First-principles data

At the LAK on r²SCAN geometries level, an O atom (bonded to 3 In and 1 Ga; 3.99 Å from the defect) at an O vacancy (charge +2; the missing O was bonded to 2 In and 1 Ga; nearest metals Ga at 1.8 Å, In at 2.0 Å, In at 2.5 Å, In at 3.4 Å and Zn at 3.5 Å) in amorphous In-Ga-Zn oxide (In:Ga:Zn = 3:1:1) (remark: such values missed their lab check; a learned potential made the glass; includes a lasting rearrangement of the glass) shows a ¹⁷O NMR quadrupolar coupling parameter C_Q of -1.61 MHz.
At the GGA-PBEsol level, rock-salt MgO with 1 Sc and 1 Li on Mg sites in a 16-formula-unit supercell (zero-stress geometry in I4/mmm, lowest-energy atomic arrangement found, axes chosen so that a_pc ≤ b_pc ≤ c_pc) (remark: not checked against measurements) shows an a of 4.220 Å, a cell length b of 4.220 Å, a unit-cell edge length c of 4.230 Å and a V/f.u. of 18.83 Å³.
At the LDA level, Ruddlesden-Popper Sr5Ti4O13 with Sr-site Ba substitution (x = 1/2 per formula unit) (stress-free, space group C2, the ideal Ruddlesden-Popper cell's axes a ≤ b, single domain at 0 K and fixed strain) (remark: the same calculation in r2SCAN+rVV10 missed its lab check; a very soft mode makes the permittivity uncertain along one axis; functionals disagree over twofold along one direction; functionals disagree on whether it's polar) shows a mean static dielectric constant ε_0 of 305, a static dielectric constant along a of 422, a static relative permittivity along the b axis of 447 and a static permittivity ε_c of 45.8.
According to GGA-PBEsol, a single adatom of Cu on Al(111) with one quarter of its top-layer sites taken by Ta (remark: the same calculation in r2SCAN+rVV10 missed its lab check on metal adatoms; the adatom is metastable, as it's lower once it enters or rearranges the surface; the added element's arrangement is assumed) has an E_ad, free-atom reference (negative for exothermic adsorption) of -3.171 eV.
According to PBEsol on HSE06 geometries, a nearest-neighbor La_{Hf}–Y_{Hf} pair in monoclinic hafnium oxide (P21/c) (charge -1, spin 1/2, about C1 symmetry, nucleus: O with 3 Hf at 2.13 to 2.21 Å and 1 La at 2.43 Å, 4.44 Å from the atom with the most spin) (remark: this charge is never the stable one) has a Fermi contact hyperfine coupling a_iso of ¹⁷O of -2.92 MHz, an A_dip(¹⁷O) (A∥ = A_iso + 2A_dip) of -3.90 MHz, a ¹⁷O quadrupolar coupling constant C_Q of 0.76 MHz and a N↑ − N↓ in the atom's Voronoi cell of 0.024 electrons.
At the ωB97M-V/C-PCM//B3LYP-D4 level, the breaking of the Si-Ge bond in a cluster model of SiGe, SiH2(GeH3)-GeH3, on reaction with F⁻ in the aqueous phase (microsolvated with 1 extra H2O, 1 mol·L⁻¹ etchant, associative (via adduct)) (remark: this method missed its lab check; with so few waters the separated reactants lie too high, so the etchant seems too reactive) shows a G(reactant complex) − G(separated reactants) at 25 °C of 31.8 kJ mol⁻¹, a G_rel of the 1st TS (forming Si–F bond, 25 °C, zero at separated reactants) of 27.1 kJ mol⁻¹, a ΔG for forming the first intermediate, an adduct, from the separate reactants at 25 °C of -1.5 kJ mol⁻¹, a relative free energy of the bond-cleaved second intermediate bearing a new group on its center (25 °C, sum of isolated reactants set to zero) of 21.9 kJ mol⁻¹, a Gibbs free energy of intermediate 3 (bond cleaved, new group on the central atom) relative to the separated reactants at 25 °C of 16.8 kJ mol⁻¹ and a G_rel of the 4th TS (H transfer, 25 °C, zero at separated reactants) of 28.2 kJ mol⁻¹.
At the HSE06-D3//r²SCAN+rVV10 level, O2 on 4H-SiC(000-1) terminated by one H atom per surface C atom (coverage 1.02 per nm², reacted: O2H (with H from the surface, on C)) (remark: not checked against measurements; other products may be lower) shows an E_ads for reactive adsorption from the gas phase (negative if exothermic) of -0.20 eV.
According to r²SCAN ΔSCF, a Zn atom (neighbours O at 1.93, 2.08 and 2.09 Å; H at 1.63 and 2.19 Å; nearest metal Zn at 2.72 Å; 1.63 Å from the defect) at an O vacancy holding two H (charge 0; as two H on metals; the missing O was bonded to 4 Zn; nearest metals Zn at 2.0 Å, Zn at 2.1 Å, Zn at 2.4 Å, Zn at 2.8 Å and Zn at 2.9 Å) in amorphous Ga-Zn-O with Ga:Zn = 1:5 (remark: not checked against measurements; a learned potential made the glass; includes a lasting rearrangement of the glass) has a XPS chemical shift ΔE_b of the Zn 2p level relative to its mean in the defect-free film of 0.60 eV.
According to r²SCAN+rVV10, the reaction Ga* + Cl* + HCOOH(g) → Ga(HCOO)* + HCl(g) at a top Ga atom (originally bonded to 3 N and 2 Cl) on GaN(0001) at θ(Cl) = 0.75 ML with respect to top-layer Ga (1.05 nm² supercell) (remark: not checked against measurements; the polar slab has an unscreened field) has an energy of reaction for ligand uptake of -0.67 eV.
According to r²SCAN, a Ga atom (bonded to 4 O; 3.67 Å from the defect) at an O vacancy (charge +2; the missing O was bonded to 1 In and 2 Ga; nearest metals Ga at 2.1 Å, In at 2.3 Å, Ga at 3.1 Å, Ga at 3.5 Å and In at 3.6 Å) in amorphous In-Ga-O with In:Ga = 1:5 (remark: such values missed their lab check; a learned potential made the glass) has a C_Q (e²qQ/h) of ⁷¹Ga of 13.2 MHz and an EFG asymmetry parameter η of 0.82.
According to r²SCAN, a Ga atom (bonded to 5 O; 2.53 Å from the defect) at interstitial H (charge +1; as a hydroxyl; nearest metals Ga at 2.5 Å, Ga at 2.5 Å, Ga at 2.8 Å, Ga at 2.8 Å and In at 3.0 Å) in amorphous InGaZnO_x (In/Ga/Zn molar ratio 1/4/1) (remark: not checked against measurements; a learned potential made the glass; without the cell's charged background, about 0.2 eV higher per unit of positive charge; with the core hole its sign may differ) has a Ga 1s XPS binding energy shift (initial-state approximation) referenced to the mean of all Ga sites in the defect-free film of -0.33 eV and an initial-state Ga 1s core-level binding energy shift relative to the same atom in the defect-free structure of 0.16 eV.
At the HISS level, a nearest-neighbor Sn_{Si}–Ni_{i} pair in silicon (Si) (spin state with total moment 1 μB for defect charge +1 and 0 μB for defect charge 0) (remark: the pair isn't bound at some charges; such values missed their lab check) shows a vertical photoluminescence energy for electron capture at charge +1 of 0.91 eV, a Franck-Condon photoionization energy for electron release from charge 0 of 1.13 eV, a vertical emission energy for radiative hole capture at charge state 0 of 0.29 eV and a vertical optical ionization energy, hole to the valence band, initial charge state +1 of 0.52 eV.